First-principles data

With r²SCAN+rVV10, we obtain for IrSbSe$_{4}$ in C2/m a total magnetic moment per atom of 0.00 μB per atom.
Calculations on CaTiV(PO$_{4}$)$_{3}$ in R3c with r²SCAN+U (remark: the magnetic order is undecided) yield a maximum local magnetic moment of 1.51 μ_B, a saturation magnetization of 0.10 T and an energy of the lowest non-ferromagnetic order relative to the ferromagnetic state of 0.0 meV per magnetic atom.
With r2SCAN, we obtain for Sc$_{3}$Si$_{2}$ in P4/mbm a formation energy per atom of -0.77 eV atom⁻¹.
With perturbation theory (r²SCAN), we obtain for Na$_{2}$PtO$_{2}$ in Immm a high-frequency dielectric constant used as input to AMSET of 4.2.